Computed values

Q: What does WC give for CaZnGa₆ (#123) (remark: doubtful: it includes the strain energy of another functional's geometry)?
A: The energy of formation is -0.16 eV/atom.

Q: What does PET-OMat-S (machine-learned potential) give for Hf₄V₃MoGa₄ (#121)?
A: The energy of formation is -0.35 eV/atom.

Q: What does MS-B86bl give for ZrNi₄Cu (#216)?
A: The energy of formation is -0.36 eV/atom.

Q: What does HSE give for TiHfS₃Se (#156) (remark: doubtful: it includes the strain energy of another functional's geometry)?
A: The energy of formation is -1.55 eV/atom.

Task: estimate the mBEEF result for CsZnAs (#194).
Answer: energy of formation -0.49 eV/atom

Q: What does GGA-PBEsol give for Hg₅ZnS₅Te (#8)?
A: The energy of formation is -0.18 eV/atom.

Q: What does PET-OMAD-S (machine-learned potential) give for K₂Ag₂SeTe (#187)?
A: The energy of formation is -0.61 eV/atom.

Task: estimate the r²SCAN result for ZnSbInS₄ (#74).
Answer: energy of formation -0.60 eV/atom

Task: estimate the HSE result for Pt4NiAu (P4/mmm) (remark: doubtful).
Answer: energy of formation -0.13 eV/atom

Task: estimate the PET-OMat-S (machine-learned potential) result for BePbZnCdS₄ (#82).
Answer: energy of formation -0.67 eV/atom

Q: What does r2SCAN+D3(BJ)-ATM give for Zn₂Hg₃STe₄ (#8)?
A: The energy of formation is -0.35 eV/atom.

Task: estimate the GGA-PBEsol result for TlAlPAs (#9).
Answer: energy of formation -0.15 eV/atom

Q: What does GGA-PBEsol give for Ga₅Sb₃N₆As₂ (#156)?
A: The energy of formation is 0.05 eV/atom.

Task: estimate the LDA result for La₃YLu₂Se₃S₃ (#8) (remark: doubtful: it includes the strain energy of another functional's geometry).
Answer: energy of formation -2.07 eV/atom

Q: What does LDA give for W2CGe (R3m) (remark: doubtful: it includes the strain energy of another functional's geometry)?
A: The energy of formation is 0.11 eV/atom.

Q: What does GGA-PBEsol give for calcium fluoroberyllate (#88)?
A: The energy of formation is -3.61 eV/atom.